Computed values

elementary step CCHCH2CCCHCHC* + * → CCHCH2CC* + CHCHC* on Ru(0001) | r²SCAN+rVV10//rev-vdW-DF2 (remark: the same calculation in rev-vdW-DF2 missed its lab check) | activation energy (E_a) relative to the adsorbed reactant state 1.15 eV
Mo(110), with half a layer of O in threefold hollows (2×1), band of the symmetric Mo-O stretch of O bonded to three Mo (mixed with the motion of the slab's own bonds; 8 modes per cell), 1.1 nm² cell | r²SCAN+rVV10 (remark: such values missed their lab check in r2SCAN+rVV10) | ω_harm (lowest mode of the band) 543 cm^-1 | harmonic frequency ω of the band's highest-frequency mode 600 cm^-1
a free-standing (-111) film of 5 cation layers cut from monoclinic (P21/c) HfO2, at -3% biaxial strain, bare | r²SCAN+rVV10 (remark: not checked against measurements) | normal stress along the film's 6.49 Å in-plane cell edge for bulk material under identical strain (compression negative) -14.52 GPa | yy component of the bulk stress tensor at equal strain (x along the 6.49 Å cell vector, z along the film normal, positive for tension) -16.70 GPa | magnitude of σ_xy in the identically strained bulk (x along the 6.49 Å cell edge, y in-plane) 1.98 GPa | surface excess stress parallel to the cell edge of length 6.49 Å (positive values indicate tension) 3.73 N/m | surface stress perpendicular to the 6.49 Å cell edge (tensile positive) 5.55 N/m | absolute shear surface stress along the 6.49 Å lattice vector 1.02 N/m
aqueous-phase ligand exchange between [AuCl(H2O)] and Cl⁻ yielding [AuCl2]⁻ + H2O | ωB97M-V/SMD//B3LYP-D4 with 12 explicit outer waters plus a DLPNO-CCSD(T) correction found without them (remark: the same calculation in ωB97M-V/SMD missed its lab check; the method's mean absolute error on like measurements is 2.3 log units) | base-10 logarithm of the binding constant K at 25 °C 7.4
gas-phase dissociative ionization e⁻ + RuCp(CO)2 → RuCp(CO) + CO⁺ + 2 e⁻ | ωB97M-V//ωB97X-D3(BJ) (remark: not checked against measurements) | 0 K thermochemical threshold energy 16.34 eV
H interstitial in amorphous In-Ga-Zn-O (In:Ga:Zn = 1:1:2), charge -1, as a hydroxyl whose O is bonded to Zn at 2.05 Å, In at 2.24 Å, Zn at 2.24 Å, with the next O 2.28 Å from H | DFT-r2SCAN (remark: a learned potential made the glass; this method's wavenumbers just missed their lab check) | harmonic wavenumber of the O–H stretching mode 3639 cm^-1 | bond length d(O-H) 0.972 Å | Q_B(H) 0.57 e
gaseous GeMe3(NEt2), name: (diethylamino)trimethylgermane | ωB97M-V//ωB97X-D3(BJ) | cation relaxation energy (E_relaxed − E_neutral geometry) -0.48 eV
monoclinic HfO2 (P21/c) with 3.12% of its metal sites occupied by Sn and 1.56% of its O sites empty, the vacancies being uncompensated, stress-free, one quasi-random Hf31SnO63 cell | r²SCAN+rVV10 (remark: not checked against measurements) | bulk modulus (Voigt–Reuss–Hill average) 176 GPa | arithmetic mean of the Voigt and Reuss shear moduli 97 GPa
antipolar o-HfO2 (Pbca) with 12.5% Lu cation substitution compensated by 3.12% vacancies on the O sublattice, stress-free, one quasi-random Hf28Lu4O62 cell | DFT-r2SCAN (remark: not checked against measurements) | pseudocubic lattice parameter, shortest axis 5.043 Å | intermediate pseudocubic lattice parameter 5.111 Å | longest edge of the pseudocubic cell 5.243 Å
(101) face of alpha-cristobalite SiO2 carrying 4.9 hydroxyls per square nanometre as single silanols, C atom (in a molecule with no bond to the surface; bonded to 2 O and C) of intact adsorbed CF3COOH, coverage 0.61 per nm² | r²SCAN on r²SCAN+rVV10 geometries (remark: less sure, as electrons probably drifted into a level that the hole pulls down) | Bader charge of C with the core hole (hole charge included) 0.59 e | ΔN_Bader of the adsorbate (core-hole state minus ground state, overestimates charge transfer) 0.12
antipolar orthorhombic Pbca HfO2 with cation fractions of 12.5% yttrium and 12.5% tantalum, stress-free, one quasi-random Hf24Y4Ta4O64 cell | HSE06 on r²SCAN+rVV10 geometries (remark: not checked against measurements) | top of the occupied states relative to that of the polar Pca2_1 phase, anion-aligned -0.04 eV | conduction-band-minimum shift from the polar Pca21 phase's value, anion-aligned -0.16 eV
Mg-doped tetragonal (P42/nmc) Hf0.5Zr0.5O2 with Mg on 6.25% of cation sites and compensating vacancies on 3.12% of O sites, clamped to the polar phase's (111) plane at +2% biaxial strain, in its own lowest orientation, one quasi-random Hf15Zr15Mg2O62 cell | r²SCAN+rVV10 (remark: this method missed its lab check; the tetragonal cell is distorted, and is tetragonal only on average) | ε_r^S (static, mean) 27.7 | static ε^S_33 in the film frame, fourfold axis at ~55° to the film normal 23.5 | smallest principal component of the clamped static dielectric tensor 20.3 | median principal value of the static relative permittivity tensor, constant strain 29.4 | highest principal static k value at fixed strain 33.5
a-InGaZnO4 (cooling rate 270 K/ps), O atom (bonded to 2 In, 1 Ga and 1 Zn; 3.65 Å from the defect) at an O vacancy holding two H (charge +2; as one H on metal and a hydroxyl; the missing O was bonded to 1 In, 1 Ga and 2 Zn; nearest metals Ga at 1.8 Å, In at 2.1 Å, Zn at 2.4 Å, Zn at 2.5 Å and In at 3.5 Å) | LAK on r²SCAN geometries (remark: such values missed their lab check; a learned potential made the glass) | ¹⁷O C_Q 0.73 MHz
interstitial O2 in an amorphous In–Ga–Zn oxide with atomic ratio In:Ga:Zn = 1:3:2, at a site beside a void where it rests at charge 0 as a triplet O2 molecule, with O bonded to no metal, and O bonded to no metal | DFT-HSE06 (remark: a learned potential made the glass; not checked against measurements, and a related check on crystals missed; one site in one model) | (0/2-) charge transition level below the CBM 0.35 eV | (0/-) charge transition level below the CBM 0.25 eV | (-/2-) charge transition level below the CBM 0.44 eV
amorphous ternary oxide containing indium and zinc in a mole ratio of 1 to 1, O atom (bonded to 1 In and 3 Zn; 3.68 Å from the defect) at interstitial H (charge -1; as a hydroxyl; nearest metals Zn at 2.0 Å, In at 2.4 Å, In at 2.7 Å, In at 2.7 Å and In at 3.0 Å) | LAK on r²SCAN geometries (remark: such values missed their lab check; a learned potential made the glass; metals trap two of the electrons, and in HSE06 such forms are almost never as stable as charge +1) | ¹⁷O C_Q 2.24 MHz
sapphire (alumina), Cu substitutional on Al (Cu_Al), charge 0, spin 1, about C3 symmetry, nucleus: O with 4 Al at 1.86 to 1.97 Å, 4.66 Å from the atom with the most spin, mean of 3 alike | r²SCAN on HSE06 geometries (remark: in a test radical the isotropic part was over 25% off the all-electron value) | isotropic ¹⁷O HFCC -1.49 MHz | ¹⁷O anisotropic HFCC A_aniso (A∥ = A_iso + 2A_aniso) -1.03 MHz
α-quartz germanium dioxide (space group P3_121), oxygen divacancy (V_O–V_O), in its lowest form at each charge | DFT-HSE06 (remark: the supercell may bias an open shell's anisotropy; not checked against measurements) | strain derivative of the defect formation energy, dE_f/dε, for biaxial tension in the (001) plane, q = -1, E_F at the VBM 0 meV/% | dE_f/dε for uniaxial stress ∥ [100] (ε > 0 in tension, q = -1, E_F = E_VBM, min. over orientations) -1 meV/% | max ∂E_form/∂ε for [100] uniaxial stress, tension positive, maximum taken over orientations, charge state q = -1, ε_F = VBM 3 meV/%
first transition state in the aqueous cleavage of the Si-O bond of Si(OH)3-OSiH3 (a cluster model of SiO2) by water (helped by acetic acid), 3 further explicit waters, etchant at 1 mol/L, associative path; at this point: Si-O forms | ωB97M-V/SMD//B3LYP-D4 | WBI(Si–O_leaving) 0.68 | IAO partial charge of the central Si 1.91 e | leaving-oxygen IAO charge -1.03 e | Si-O WBO (bond being formed) 0.19
the gas-phase reaction Ni(thd)2 → Ni(thd) + thd, thd: 2,2,6,6-tetramethyl-3,5-heptanedionato | a collision-limit estimate on ωB97M(2)//PBE0-D3(BJ) (remark: not checked against measurements; a ground state's spin is unsure) | upper bound on log10(k∞/s⁻¹) at 200 °C -20.9 | upper bound on log10(k∞/s⁻¹) at 300 °C -13.2 | upper bound on log10(k∞/s⁻¹) at 400 °C -7.8
HfZrO4 (space group Pc), Cu on Hf's site, polar orthorhombic phase, Hf and Zr in alternate (001) planes, charge +1, spin 2, about C1 symmetry, nucleus: Zr with 7 O at 2.04 to 2.30 Å, 3.62 Å from the atom with the most spin | DFT-HSE06 (remark: hardly checked against measurements for such a metal; this charge is never the stable one; a lower, rearranged state exists; the isotropic part lacks core polarization) | b(⁹¹Zr) (axial hf coupling, A∥ = a + 2b) -0.75 MHz
the reaction TiHBr3* → TiBr3* + H* on Al-terminated γ-TiAl(110) | harmonic transition-state theory on optB88-vdW//rev-vdW-DF2 (remark: the same calculation in rev-vdW-DF2 missed its lab check on barriers) | base-10 logarithm of the forward reaction rate constant in s⁻¹ at 200 °C 8.4 | base-10 logarithm of the forward reaction rate constant in s⁻¹ at 300 °C 9.2 | base-10 logarithm of the forward reaction rate constant in s⁻¹ at 400 °C 9.8 | log10 of the reverse rate constant in s⁻¹ at 300 °C, per site at unit coverages 8.5
NiCl2(10-14), reaction Ni* + 2 Cl* + 2 NMe3(g) → Ni vacancy + NiCl2(NMe3)2(g) at a top Ni atom (originally bonded to 5 Cl), 1.44 nm² cell | r²SCAN+rVV10 (remark: not checked against measurements) | total reaction energy per atom removed 0.71 eV
reaction [MoO(OH)(H2O)4]²⁺ ⇌ [MoO(OH)2(H2O)3]⁺ + H⁺ in aqueous solution | PBE0-D3(BJ)/SMD//B3LYP-D4 with no outer waters and a literature proton hydration energy (remark: the same calculation in ωB97M-V/SMD missed its lab check; the method's mean absolute error on like measurements is 4.1 log units) | acidity constant pK_a at 25 °C -6.6
β-Si3N4 (space group P63/m), C on Si's site next to O on N's site, charge 0, spin 1/2, on the N site with 3 Si at a mean 1.73 Å, about Cs symmetry, nucleus: Si with 4 N at 1.72 to 1.77 Å, 2.79 Å from the atom with the most spin, mean of 2 alike | DFT-HSE06 | net unpaired spin inside the atomic Voronoi polyhedron 0.013 electrons | spin-up minus spin-down p occupation in the atom's PAW sphere 0.003 electrons | d-orbital spin population in the atom's PAW sphere 0.004 electrons